First-principles data

Crystal; Case; Method; Remark; NQCC C_Q for ¹⁷O [MHz]; Asymmetry parameter of the nuclear quadrupole interaction
amorphous InGaZnO4; "O atom (bonded to 2 Ga and 2 Zn; to 1 Ga and 2 Zn without the defect; 2.93 Å from the defect) at an O vacancy (charge +2; the missing O was bonded to 2 Ga and 1 Zn; nearest metals Zn at 1.8 Å, Ga at 2.2 Å, Ga at 2.3 Å, Zn at 2.9 Å and Zn at 3.4 Å)"; DFT-r2SCAN; "such values missed their lab check; a learned potential made the glass"; -2.65; 0.86